Calculated properties

B₂CS (space group I-42d), (110)-oriented surface, 5.8 Å film / DFT (LDA) / calculated band gap 0.94 eV
BiC₂Y₄Zn (space group P-6m2) / r2SCAN+rVV10 / density of states within about 0.4 eV of the Fermi energy 0.560 states/eV per atom
CuLuSe₃Sr (space group Cmcm) / DFT (r2SCAN) / atomic volume 23.8 Å3/atom
HfSe₈TaZr₂ (space group C2/m), Sb incorporated on the Se sublattice (site 4 of 4), 1 in 16 / mBEEF (remark: doubtful: it includes the strain energy of another functional's geometry) / ΔE_sub 2.52 eV